First-principles data

According to r2SCAN, orthorhombic LaPdAl (space group Pnma) has an interband ε2 (3 eV) of 11 and an interband ε2 (5 eV) of 7.3.